{"compound": "Pt2Mo-type Ni2V(001) surface", "space_group": "Immm", "system": "film thickness 15.0 Å", "method": "PW91", "remark": "doubtful: it includes the strain energy of another functional's geometry", "surface energy [J/m2]": 2.62}
{"compound": "tetragonal ZrSiSe(100) surface", "space_group": "P4/nmm", "system": "film thickness 9.0 Å", "method": "PBE", "remark": "doubtful: it includes the strain energy of another functional's geometry", "surface energy [J/m2]": 1.55}
{"compound": "marcasite-type FeP2(010) surface", "space_group": "Pnnm", "system": "film thickness 16.9 Å", "method": "PBE", "remark": "doubtful", "surface energy [J/m2]": 1.69}
{"compound": "L12 Zn3Ti(111) surface", "space_group": "Pm-3m", "system": "film thickness 6.7 Å", "method": "PET-MAD-S 1.6 (machine-learned potential)", "surface energy [J/m2]": 1.64}
{"compound": "YCuAs2", "space_group": "P4/nmm", "system": "(100) surface, 7.7 Å film", "method": "r2SCAN", "remark": "doubtful: it includes the strain energy of another functional's geometry", "surface energy [J/m2]": 1.17}
{"compound": "rock-salt InSe", "space_group": "Fm-3m", "system": "(110) surface, 8.4 Å film", "method": "PET-OMat-S (machine-learned potential)", "surface energy [J/m2]": 0.19}
{"compound": "tetragonal PbMgO2(100) surface", "space_group": "P4/nmm", "system": "film thickness 8.0 Å", "method": "PBE", "surface energy [J/m2]": 0.72}
{"compound": "tetragonal Al3Rh(110) surface", "space_group": "P4/mmm", "system": "film thickness 4.0 Å", "method": "PBEsol", "surface energy [J/m2]": 1.65}
{"compound": "monoclinic Al2GaAs2Sb(010) surface", "space_group": "Cm", "system": "film thickness 8.4 Å", "method": "PET-OMAD-S (machine-learned potential)", "surface energy [J/m2]": 0.64}
{"compound": "tetragonal WNbO4(100) surface", "space_group": "I-4m2", "system": "film thickness 8.0 Å", "method": "RPBE", "remark": "doubtful: it includes the strain energy of another functional's geometry", "surface energy [J/m2]": 1.07}
{"compound": "hexagonal ordered Ta0.5Nb0.5N(11-20) surface", "space_group": "P-6m2", "system": "film thickness 8.9 Å", "method": "PBE", "surface energy [J/m2]": 2.97}
{"compound": "tetragonal Ni2KSe2(100) surface", "space_group": "I4/mmm", "system": "film thickness 3.9 Å", "method": "LDA", "remark": "doubtful: it includes the strain energy of another functional's geometry", "surface energy [J/m2]": 0.47}